Computed values

## SnS-type Janus monolayer SiGeSe2 having Si–Se atoms on the top face and Ge–Se atoms on the bottom face, optimized from a polar starting geometry
r2SCAN+rVV10 results
remark: not checked against measurements; the polarization's branch is taken from another method; another form is lower than the polar one
in-plane 2D polarization: 558 pC/m
effective charge of a metal atom over its polar displacement: 4.4 e